## reaction MoO2I2(g) + 3 BH3(g) → Mo(s) + BHI2(g) + 2 BH2OH(g) + H2(g)
RPBE//rev-vdW-DF2 results
remark: this method missed its lab check, putting depositions too far uphill
reaction energy from total electronic energies: -2.94 eV
Gibbs free energy of reaction at 200 °C and 1 bar partial pressure of each gas: -2.67 eV
Gibbs free energy of reaction at 300 °C and 1 bar partial pressure of each gas: -2.65 eV
Gibbs free energy of reaction at 400 °C and 1 bar partial pressure of each gas: -2.63 eV

## the reaction Ir(MeCp)(cod)(g) + 14 (CH3)2NNH2(g) → Ir(s) + 14 CH3NCH2(g) + 14 HCN(g) + 47/2 H2(g), cod: 1,5-cyclooctadiene
optB88-vdW//rev-vdW-DF2 results
remark: this method missed its lab check, putting depositions too far uphill
reaction energy from total electronic energies: 23.97 eV
Gibbs free energy of reaction at 200 °C and 1 bar partial pressure of each gas: -8.50 eV
Gibbs free energy of reaction at 300 °C and 1 bar partial pressure of each gas: -13.84 eV
Gibbs free energy of reaction at 400 °C and 1 bar partial pressure of each gas: -19.25 eV

## reaction Ir(Me-amd)(CO)2(g) + SiH2Cl2(g) → IrSi(s) + 1/2 CH3CHNCH3(g) + 1/2 CH3NCCH2(g) + CH2NH(g) + 2 CO(g) + 2 HCl(g), Me-amd: N,N'-dimethylacetamidinate
optB88-vdW//rev-vdW-DF2 results
remark: this method missed its lab check, putting depositions too far uphill
reaction energy from total electronic energies: 3.33 eV
Gibbs free energy of reaction at 200 °C and 1 bar partial pressure of each gas: 0.37 eV
Gibbs free energy of reaction at 300 °C and 1 bar partial pressure of each gas: -0.19 eV
Gibbs free energy of reaction at 400 °C and 1 bar partial pressure of each gas: -0.74 eV

## reaction Ru(cymene)(chd)(g) + 21 CH3OH(g) → Ru(s) + 21 HCHO(g) + 16 CH4(g), chd: 1,3-cyclohexadiene, cymene: p-cymene
optB88-vdW//rev-vdW-DF2 results
remark: this method missed its lab check, putting depositions too far uphill
reaction energy from total electronic energies: 7.54 eV
Gibbs free energy of reaction at 200 °C and 1 bar partial pressure of each gas: -5.18 eV
Gibbs free energy of reaction at 300 °C and 1 bar partial pressure of each gas: -7.26 eV
Gibbs free energy of reaction at 400 °C and 1 bar partial pressure of each gas: -9.33 eV

## reaction B2H6(g) → 2 B(s) + 3 H2(g)
optB88-vdW//rev-vdW-DF2 results
remark: not checked against measurements
reaction energy from total electronic energies: 0.03 eV
Gibbs free energy of reaction at 200 °C and 1 bar partial pressure of each gas: -1.26 eV
Gibbs free energy of reaction at 300 °C and 1 bar partial pressure of each gas: -1.46 eV
Gibbs free energy of reaction at 400 °C and 1 bar partial pressure of each gas: -1.67 eV

## net reaction Rh(CH<sub>2</sub>CHCH<sub>2</sub>)<sub>3</sub>(g) + 9NH<sub>3</sub>(g) = Rh(s) + 9HCN(g) + (33/2)H<sub>2</sub>(g)
RPBE//rev-vdW-DF2 results
remark: this method missed its lab check, putting depositions too far uphill
reaction energy from total electronic energies: 17.31 eV
Gibbs free energy of reaction at 200 °C and 1 bar partial pressure of each gas: 3.86 eV
Gibbs free energy of reaction at 300 °C and 1 bar partial pressure of each gas: 1.82 eV
Gibbs free energy of reaction at 400 °C and 1 bar partial pressure of each gas: -0.25 eV

## the reaction Mo(PF3)6(g) + 2/3 Si3H8(g) → MoSi2(s) + 6 PF3(g) + 8/3 H2(g)
rev-vdW-DF2 results
remark: this method missed its lab check, putting depositions too far uphill
reaction energy from total electronic energies: 1.14 eV
Gibbs free energy of reaction at 200 °C and 1 bar partial pressure of each gas: -4.18 eV
Gibbs free energy of reaction at 300 °C and 1 bar partial pressure of each gas: -5.18 eV
Gibbs free energy of reaction at 400 °C and 1 bar partial pressure of each gas: -6.16 eV

## the reaction 4 RhAl(s) + Rh(acac)3(g) → 2 Al2O3(s) + 5 Rh(s) + 39/4 C(s) + 21/4 CH4(g), acac: acetylacetonate
RPBE//rev-vdW-DF2 results
remark: this method missed its lab check, putting depositions too far uphill
reaction energy from total electronic energies: -12.14 eV
Gibbs free energy of reaction at 200 °C and 1 bar partial pressure of each gas: -14.22 eV
Gibbs free energy of reaction at 300 °C and 1 bar partial pressure of each gas: -14.56 eV
Gibbs free energy of reaction at 400 °C and 1 bar partial pressure of each gas: -14.89 eV